Within r2SCAN+rVV10, WN(0001) deposited on SrCu₂O₂(100) is found to have a minimum distance across the interface d_min of 1.83 Å and an interface dipole of 1.84 eV.

Fm-3m Cu(110) on P21/c La2SiO5(100) was studied in r2SCAN+rVV10, where its minimum distance across the interface d_min equals 2.13 Å and its interface dipole equals 2.45 eV.

Rh(111) deposited on trigonal SiO₂(101̄0) was studied in r2SCAN+rVV10, where its minimum distance across the interface d_min equals 2.12 Å.

ZrTe₃(001) deposited on Ir₂P(100) was studied in r2SCAN+rVV10, where its minimum distance across the interface d_min equals 2.57 Å and its contact potential across the interface equals -0.22 eV.

δ-NbN(100) deposited on GdScO₃(100) was studied in r2SCAN+rVV10, where its minimum distance across the interface d_min equals 2.06 Å and its interface dipole equals 0.15 eV.

Within r2SCAN+rVV10, PdCoO₂(0001) deposited on As₂Te₃(100) is found to have a minimum distance across the interface d_min of 2.33 Å and an interface dipole of 0.02 eV.

P6/mmm LaCu2(10-10) on Imma Zn2SnO4(010) [spinel (110)] was studied in r2SCAN+rVV10, where its minimum distance across the interface d_min equals 2.22 Å and its interface dipole equals -1.31 eV.

P63/mmc PtSb(10-10) on Pbca PdS2(001) was studied in r2SCAN+rVV10, where its minimum distance across the interface d_min equals 3.14 Å and its interface dipole equals -0.16 eV.

TaAs₂(101̄) deposited on TaO₂(110) was studied in r2SCAN+rVV10, where its minimum distance across the interface d_min equals 2.08 Å and its contact potential across the interface equals 1.75 eV.

P63/mmc Nb4AlC3(0001) on R-3m RbDyO2(0001) was studied in r2SCAN+rVV10, where its minimum distance across the interface d_min equals 3.88 Å and its interface dipole equals 3.14 eV.

Within r2SCAN+rVV10, Mo₂N(101) deposited on Li₂AgSb(110) is found to have a minimum distance across the interface d_min of 2.68 Å and an interface dipole of 0.76 eV.

Within r2SCAN+rVV10, LiPb(112̄0) deposited on AgAlTe₂(110) is found to have a minimum distance across the interface d_min of 2.73 Å and an interface dipole of -0.72 eV.